Simulation summary

compound; symmetry; system; method; remark; binding energy of interstitial S to the vacancy (positive if they attract, without zero-point energy) [eV]; binding energy of interstitial S to the vacancy (positive if they attract, with zero-point energy from RPBE) [eV]
Co (cobalt); No. 194; S trapped at a vacancy, ferromagnetic state, S–Co coordination number 12; PBEsol on rescaled RPBE geometries; not checked against measurements; 4.22; 4.28